Computed values

SrV2O5 in Pmmn by PBEsol (remark: doubtful: it relaxed to a cell whose proportions differ from the given one's by over 8%) → computed widest band gap in the vicinity of the Fermi level 2.538 eV, computed energy gap between occupied and unoccupied states 0.456 eV
V3GaN in Cmcm, neutral V vacancy (site 2 of 2), 30-atom cell, from the pure elements by HSE06 (remark: doubtful: it includes the strain energy of another functional's geometry) → energy of formation 2.15 eV